DFT results

## InGaZnO$_4$ (amorphous, low density, 5.53 g/cm³), O atom (bonded to 1 In, 1 Ga and 2 Zn; 2.72 Å from the defect) at an O vacancy holding two H (charge 0; as two H on metals; the missing O was bonded to 4 In; nearest metals In at 2.1 Å, In at 2.3 Å, In at 2.3 Å, In at 2.5 Å and Zn at 3.5 Å)
r2SCAN results
remark: such values missed their lab check; a learned potential made the glass; the structure isn't a minimum in HSE06
NQCC C_Q for ¹⁷O: 3.43 MHz
electric field gradient asymmetry parameter: 0.51